Simulation summary

At the MACE-MPA-0 (machine-learned potential) level, Mg2Hg2S3Se (Cmm2, no. 35) (cell parameters taken from Mg2Cd2S3Se) shows a VRH shear modulus G of 15.38 GPa, a modulus of elasticity (Hill average) of 42.03 GPa, a Hill-averaged Poisson ratio of 0.367, a longitudinal wave velocity of the polycrystalline aggregate of 3.801 km/s, an isotropic aggregate V_S of 1.744 km/s and a Θ_D (elastic) of 198.4 K.
At the PET-OMat-S (machine-learned potential) level, Cu2SnSb (P-6m2, no. 187) shows a VRH shear modulus G of 25.37 GPa, a modulus of elasticity (Hill average) of 68.32 GPa, an elastic constant C11 of 101.3 GPa, an elastic constant C12 of 63.63 GPa, an elastic constant C13 of 56.54 GPa and an elastic constant C33 of 113.1 GPa.
At the MACE-MPA-0 (machine-learned potential) level, WRh2Ga (I4/mmm, no. 139) shows a VRH shear modulus G of 84.03 GPa, a modulus of elasticity (Hill average) of 227.6 GPa, an elastic constant C11 of 339.7 GPa, an elastic constant C12 of 256.3 GPa, an elastic constant C13 of 205.2 GPa and an elastic constant C33 of 336.9 GPa.
At the MACE-MPA-0 (machine-learned potential) level, Lu4ZrSn3O14 (R-3m, no. 166) shows a VRH shear modulus G of 101.6 GPa, a modulus of elasticity (Hill average) of 259.4 GPa, an elastic constant C11 of 335.6 GPa, an elastic constant C12 of 131.0 GPa, an elastic constant C13 of 132.2 GPa and an elastic constant C33 of 287.4 GPa.
At the PET-OMat-S (machine-learned potential) level, HfMn4Zn (F-43m) shows a VRH shear modulus G of 47.01 GPa, a modulus of elasticity (Hill average) of 127.4 GPa, an elastic constant C11 of 210.6 GPa, an elastic constant C12 of 114.4 GPa, an elastic constant C44 of 46.31 GPa and a Hill-averaged Poisson ratio of 0.355.
At the DFT-r2SCAN level, CaNb2O6 (C2/m) shows a VRH shear modulus G of 52.23 GPa, a modulus of elasticity (Hill average) of 134.0 GPa, a Hill-averaged Poisson ratio of 0.283, a longitudinal wave velocity of the polycrystalline aggregate of 6.337 km/s and an isotropic aggregate V_S of 3.486 km/s.
According to DFT-PBEsol, MgCr2O4 (Fd-3m) (remark: not the ground state) has a VRH shear modulus G of 72.32 GPa, a modulus of elasticity (Hill average) of 192.2 GPa, an elastic constant C11 of 250.6 GPa, an elastic constant C12 of 155.9 GPa, an elastic constant C44 of 96.07 GPa and a largest on-site spin moment of 2.835 Bohr magnetons. Experiment gives it an ordered moment of 2.63 μB (for Cr, 4.2 K).
At the PET-MAD-S 1.6 (machine-learned potential) level, ZrAg3 (P4/nmm, no. 129) shows a VRH shear modulus G of 30.04 GPa, a modulus of elasticity (Hill average) of 80.51 GPa, an elastic constant C11 of 114.1 GPa, an elastic constant C12 of 59.84 GPa, an elastic constant C13 of 75.90 GPa and an elastic constant C33 of 103.6 GPa.
According to PET-OMat-S (machine-learned potential), OsPt6Ni (P4/mmm, no. 123) has a VRH shear modulus G of 83.36 GPa, a modulus of elasticity (Hill average) of 224.7 GPa, an elastic constant C11 of 328.7 GPa, an elastic constant C12 of 206.1 GPa, an elastic constant C13 of 205.0 GPa and an elastic constant C33 of 323.0 GPa.
According to DFT-r2SCAN, Ga3Al3P4Sb2 (P3m1, no. 156) has a VRH shear modulus G of 44.17 GPa, a modulus of elasticity (Hill average) of 110.0 GPa, an elastic constant C11 of 135.4 GPa, an elastic constant C12 of 40.56 GPa and an elastic constant C13 of 35.18 GPa.
According to MACE-MPA-0 (machine-learned potential), SrPbHgO2Cl2 (Cm) has a VRH shear modulus G of 13.80 GPa, a modulus of elasticity (Hill average) of 36.64 GPa, a Hill-averaged Poisson ratio of 0.328, a longitudinal wave velocity of the polycrystalline aggregate of 2.962 km/s, an isotropic aggregate V_S of 1.499 km/s and a Θ_D (elastic) of 175.6 K.
According to DFT-PBEsol, Zn5SeTe4 (I-4m2, no. 119) has a VRH shear modulus G of 24.79 GPa, a modulus of elasticity (Hill average) of 64.31 GPa, an elastic constant C11 of 91.99 GPa, an elastic constant C12 of 24.86 GPa and an elastic constant C13 of 42.04 GPa.